Computed values

- perovskite InCrO$_3$, (100) slab, 8.0 Å film: HISS (remark: not the ground state) valence band maximum below the vacuum level 7.12 eV
- orthorhombic ordered Mg$_{0.5}$Zn$_{0.5}$S in Pnma, (001) slab, 20.6 Å film: SG4 valence band maximum below the vacuum level 5.53 eV
- rhombohedral Bi$_2$S$_3$ (bismuth sulfide) in R$\bar{3}$c, (0001) slab, 6.2 Å film: vdW-DF3-opt2 valence band maximum below the vacuum level 5.24 eV
- tetragonal Cs$_2$AuBr$_7$ in I4/mmm, (100) slab, 15.9 Å film: sX-LDA valence band maximum below the vacuum level 7.15 eV
- monoclinic Rb$_3$BAs$_2$ in C2/c, (110) slab, 19.5 Å film: DFT-HSE06 valence band maximum below the vacuum level 3.00 eV
- tetragonal SrS$_3$ (strontium trisulfide) in P$\bar{4}$2$_1$m, (100) slab, 16.6 Å film: DFT-r2SCAN valence band maximum below the vacuum level 5.45 eV
- monoclinic IrPS$_3$Se in C2/m, nanosheet, 1 layer: TASK valence band maximum below the vacuum level 5.87 eV
- Ca2PtO4 in Pbam, (100) surface, 8.6 Å film: DFT-HSE06 valence band maximum below the vacuum level 5.12 eV
- SbSeCl, I$_{\mathrm{Cl}}$ center in a sheet, 1 in 12: HISS+SOC (remark: doubtful) valence band maximum below the vacuum level 6.41 eV
- orthorhombic Sb$_2$OS$_2$ (antimony oxysulfide) in Cmc2$_1$, (100) slab, 5.8 Å film: TASK (remark: doubtful: the cells may differ in a second way, such as a distortion that only some of them made, so their differences needn't come from the stated change) valence band maximum below the vacuum level 5.20 eV
- tetragonal Rb$_2$TeO$_2$F$_4$ in I4/m, (101) slab, 15.3 Å film: r2SCAN+D4 valence band maximum below the vacuum level 6.63 eV
- TiS2, sheet: HSEsol valence band maximum below the vacuum level 6.19 eV
- Sr2RuH6 in Fm-3m, (110) surface, 5.3 Å film: TM valence band maximum below the vacuum level 3.78 eV
- orthorhombic K$_2$CdO$_2$ in Pbcn, (010) slab, 9.2 Å film: DFT-PBEsol valence band maximum below the vacuum level 3.38 eV
- monoclinic Hf$_2$Zr$_2$SnS$_{10}$ in C2/m, nanosheet, 2 layers: rVV10 valence band maximum below the vacuum level 6.64 eV
- hexagonal Rb$_2$KAs in P6$_3$/mmc, (0001) slab, 10.7 Å film: DFT (LDA) valence band maximum below the vacuum level 2.26 eV
- MgCdS2 in Pmmn, (010) surface, 15.9 Å film: DFT-PBEsol valence band maximum below the vacuum level 5.29 eV
- BeZnTe2 in P3m1, (11-20) surface, 8.2 Å film: HLE17 valence band maximum below the vacuum level 6.75 eV
- orthorhombic CdNiF$_4$ in Cmmm, (100) slab, 10.4 Å film: DFT-HSE06 valence band maximum below the vacuum level 9.30 eV
- orthorhombic BaNCOI in Pnma, (001) slab, 11.8 Å film: DFT-r2SCAN valence band maximum below the vacuum level 5.94 eV
- triclinic As$_2$OS$_2$ in P1, nanosheet, 1 layer: HSE06+D3 valence band maximum below the vacuum level 6.19 eV
- monoclinic Zr$_2$PdSe$_6$ in C2/m, (100) slab, 9.9 Å film: DFT-r2SCAN valence band maximum below the vacuum level 5.08 eV
- CuC$_4$N$_2$H$_4$Cl$_2$, nanosheet: DFT-HSE06 valence band maximum below the vacuum level 6.90 eV
- hexagonal Na$_3$Sr$_3$Sb$_2$Bi in P$\bar{6}$2m, (10$\bar{1}$0) slab, 7.1 Å film: DFT-HSE06 valence band maximum below the vacuum level 3.21 eV
- monoclinic Na$_2$ZnPH in P2$_1$/m, (100) slab, 12.0 Å film: DFT-PBEsol valence band maximum below the vacuum level 2.17 eV
- monoclinic LuVO$_4$ (lutetium orthovanadate) in P2/c, (001) slab, 5.1 Å film: DFT-PBEsol valence band maximum below the vacuum level 7.49 eV
- monoclinic LiScI$_4$ in C2/m, nanosheet, 4 layers: sX-LDA valence band maximum below the vacuum level 6.77 eV
- ordered AlP$_{0.5}$As$_{0.5}$, (110) surface slab, about 8 Å thick, with Sb for the outermost As: DFT-HSE06 valence band maximum below the vacuum level 5.79 eV
- orthorhombic In$_3$GaSe$_3$S in Pmc2$_1$, nanosheet, 2 layers: HSE06+D3 (remark: doubtful) valence band maximum below the vacuum level 6.32 eV
- Na2Li2SrP2 in R-3m, (11-20) surface, 4.4 Å film: DFT-r2SCAN valence band maximum below the vacuum level 2.91 eV
- hexagonal SrAuAs in P$\bar{6}$m2, (11$\bar{2}$0) slab, 4.4 Å film: DFT-PBEsol valence band maximum below the vacuum level 3.15 eV
- half-Heusler VRuSb, (110) slab, 12.7 Å film: r2SCAN+rVV10 valence band maximum below the vacuum level 4.47 eV